{"compound": "strontium palladium oxide Sr2Pd2O5", "space_group": "No. 14", "method": "r2SCAN meta-GGA", "density ρ [g cm⁻³]": 6.34, "cohesive energy [eV per atom]": 4.61}
{"compound": "Au2SnMoS6", "space_group": "Pm", "method": "r²SCAN+rVV10", "formation energy from the elements [eV per atom]": -0.39}